Calculated properties

DFT (r2SCAN) run on TlCu6S4 (space group I4/mmm), (105) surface, ending in Cu over Cu, Cu and S finished: workfunction = 4.92 eV